Calculated properties

WO3 in P21/c, interstitial C by HSE06 (remark: this charge state isn't settled) => distance from the C atom to its nearest neighbour, O (charge +4) 1.26 Å, distance from the C atom to its nearest neighbour, O (charge +3) 1.26 Å
ordered Hf0.5Zr0.5O2 in Pc, No. 7, hafnium-site tungsten, total magnetic moment 2 μB for q = 0 and 3 μB for q = -1 by HISS (remark: the host also self-traps holes; such values missed their lab check) => emission width at 0 K (hole capture at charge -1) 0.49 eV
NiCl2(10-14) facet, reaction Ni* + 2 Cl* + en(g) → Ni vacancy + NiCl2(en)(g) (en = ethylenediamine) at a top Ni atom (originally bonded to 5 Cl), surface area of 1.44 nm² per cell by ωB97M-V//r²SCAN+rVV10 (remark: not checked against measurements) => overall reaction energy per atom removed 1.12 eV
amorphous SiO2 surface with OH at an areal density of 4.1 nm⁻², N atom (in C4H12NSi; bonded to 2 C and Si; accepting an H bond from O) of the adsorbed product of the step O-H* + SiMe2(NMe2)2 → O-SiMe2(NMe2)* + HNMe2, adsorbed at a surface density of 0.69 × 10¹⁴ per cm² by r²SCAN on r²SCAN+rVV10 geometries (remark: one small patch, and a learned potential made the glass; the surface is metastable, as it has a lower form; the product may have lower forms) => Bader charge of N (ground state) -1.49 e, Bader charge of N (with the core hole, counting its charge) -1.32 e, adsorbate's gain of Bader electrons with the core hole (which overstates the charge transfer) 0.13
(CH3)3CNH2 on the (0001) surface of ruthenium by optB88-vdW//rev-vdW-DF2 (remark: the same calculation in rev-vdW-DF2 missed its lab check on binding energies) => harmonic free energy of adsorption at 10 Pa (200 °C) -0.19 eV, harmonic free energy of adsorption at 10 Pa (300 °C) 0.07 eV, harmonic free energy of adsorption at 10 Pa (400 °C) 0.32 eV
reaction HfHCl(g) + e⁻ → HfH⁺(g) + Cl(g) + 2e⁻ by ωB97M-V//ωB97X-D3(BJ) (remark: not checked against measurements; spin-contaminated) => thermochemical threshold energy at 0 K 11.97 eV
short-circuited TiN(111)/Al0.67Sc0.33N(0001)/TiN(111) capacitor with a wurtzite film and Ti-terminated electrodes, 8 cation planes thick, ordered alloy with zigzag chains of the rarer cation, rock-salt TiN strained to fit the film, abrupt single-domain model, with 2/3 N added for each outermost cation at its top interface, polarized away from the top interface by RPBE on r²SCAN+rVV10 geometries (remark: not checked against measurements; the electrode is strained by up to 5.6%; an electrode reconstructed) => shift of the top interface's electron barrier from the stoichiometric interface's 1.07 eV
Zr-doped In2O3 (Ia-3, 6.25% of In sites substituted, 1.9×10²¹ cm⁻³), charge-neutral periodic doping, site bonded to 6 oxygen atoms, cell fixed to the undoped r2SCAN lattice, dopant site symmetry 2, no spin-orbit interaction by r²SCAN (remark: the same calculation in HSE06 missed its lab check; another form is close in energy, and other methods may prefer it) => Fermi level above the valence band edge 3.430 eV, rise of the absorption edge 1.807 eV, optical effective mass of the electrons 0.485 m_e, unscreened plasma energy 2.33 eV
gaseous GeCl3(OtBu)⁻, doublet, anion of: (tert-butoxy)trichlorogermane by ωB97X-D3(BJ) => largest Cl-Ge-O angle 99 degrees
the reaction CH3CCH* → CH3CC* + H* on Mo/N-terminated β-Mo2N(001) by r²SCAN+rVV10//rev-vdW-DF2 (remark: not checked against measurements) => reaction energy (each species adsorbed separately) 0.01 eV
MoO2Cl2 adsorbed on Si-terminated Mo3Si(110) by detailed balance with unit sticking on r²SCAN+rVV10//rev-vdW-DF2 (remark: the same calculation in rev-vdW-DF2 missed its lab check on binding energies) => log10 of the desorption rate constant in s⁻¹ (200 °C) -14.7, log10 of the desorption rate constant in s⁻¹ (300 °C) -8.9, log10 of the desorption rate constant in s⁻¹ (400 °C) -4.9
low-density a-InGaZnO4 (ρ = 5.53 g/cm³), O atom (bonded to 1 In, 1 Ga and 1 Zn; 3.62 Å from the defect) at an O vacancy holding two H (charge 0; as two H on metals; the missing O was bonded to 2 In, 1 Ga and 1 Zn; nearest metals Ga at 1.7 Å, Zn at 2.1 Å, In at 2.5 Å, In at 2.8 Å and Ga at 2.9 Å) by HSE06 on r²SCAN geometries (remark: such values missed their lab check; a learned potential made the glass) => quadrupole coupling C_Q of ¹⁷O 6.19 MHz
glassy Ga2O3, O atom (bonded to 3 Ga at 1.80 to 2.02 Å), defect-free quenched configuration #3 by r²SCAN with semicore states (remark: such values missed their lab check; a learned potential made the glass) => quadrupole coupling C_Q of ¹⁷O 5.13 MHz
interstitial C near the interface of SiO2 on 4H-SiC(11-20), 4.7 Å into the amorphous SiO2 from interface 1, bonded to 2 O + 1 Si at charge +2, bonded to 1 O + 2 Si at charge -2 by HSE06 (remark: one site in one model) => net spin moment (charge state +2) 0.00 μB, length of the C atom's shortest bond, to O (charge state +2) 1.201 Å, intrinsic atomic orbital (IAO) charge of the C atom (charge state +2) 0.26 e
aqueous conversion of [Co(OH)2(H2O)4]⁺ (octahedral, singlet) to [Co(OH)2(H2O)4]⁺ (octahedral, quintet) by ωB97M-V/SMD//B3LYP-D4 with no outer waters (remark: not checked against measurements) => standard Gibbs energy change at 25 °C 7.9 kJ/mol
two-atom system of uncharged Mg and Tc in free space, lowest state found, E(AB) − E(A) − E(B) by scalar-relativistic ωB97M-V (remark: not checked against measurements) => interaction energy (0.2 Å apart) 9577.7 eV, interaction energy (0.25 Å apart) 5886.1 eV, interaction energy (0.3 Å apart) 3835.8 eV, interaction energy (0.35 Å apart) 2639.6 eV, interaction energy (0.4 Å apart) 1897.3 eV, interaction energy (0.45 Å apart) 1390.7 eV